Computed values

* PtSeS (F-43m): HSE06 hybrid DFT calculated lowest direct bandgap 1.83 eV
* PbAl<sub>6</sub>P<sub>6</sub>Se<sub>2</sub>S<sub>24</sub> (P1): HSE06 hybrid DFT calculated lowest direct bandgap 2.29 eV
* CuAlSi<sub>2</sub>As<sub>4</sub> (I-42m): HSE06 hybrid DFT calculated lowest direct bandgap 0.90 eV
* HgBe<sub>5</sub>I<sub>12</sub> (I222): r2SCAN meta-GGA calculated lowest direct bandgap 2.66 eV
* Bi<sub>3</sub>TaO<sub>7</sub> (Cmcm): r2SCANh calculated lowest direct bandgap 3.28 eV, calculated energy gap including spin-orbit interaction 2.46 eV, crystal density 9.70 g/cm³, decomposition energy (negative if stable) 52 meV atom⁻¹ [measured: Bi3TaO7 (phase not stated): density = 9.327 g/cm³ (from XRD lattice parameters)]
* Ca<sub>6</sub>ZrO<sub>8</sub> (Fm-3m): HSE06 hybrid DFT calculated lowest direct bandgap 5.76 eV
* La<sub>4</sub>O<sub>4</sub>Se<sub>2</sub>S (Amm2): HSE06 hybrid DFT calculated lowest direct bandgap 2.53 eV
* MgZn2Al3Sb3Te3 (P21): r2SCANh calculated lowest direct bandgap 2.41 eV, crystal density 4.58 g/cm³, decomposition energy (negative if stable) 28 meV atom⁻¹
* CsRbCdSnTe<sub>4</sub> (P-42c): HSE06 hybrid DFT calculated lowest direct bandgap 1.56 eV, calculated energy gap including spin-orbit interaction 1.28 eV
* BaTiSi2O7 (P4bm): HSE06 hybrid DFT calculated lowest direct bandgap 5.27 eV, calculated energy gap including spin-orbit interaction 5.24 eV
* TlGaO<sub>2</sub> (R32): HSE06 hybrid DFT calculated lowest direct bandgap 3.36 eV
* TlYTe<sub>2</sub> (R-3m): HSE06 hybrid DFT calculated lowest direct bandgap 2.00 eV, calculated energy gap including spin-orbit interaction 1.02 eV